First-principles data

Compound & Space group & Functional & Principal refractive index at 589 nm (axis inclined 46° to c) & Refractive index for 589 nm light polarised parallel to the b-axis & n (λ = 589 nm, E at 28° to a) \\
\hline
CaCr$_2$Se$_4$ & P2/m & r²SCAN shifted to the HSE06 gap & 2.91 & 3.26 & 3.56 \\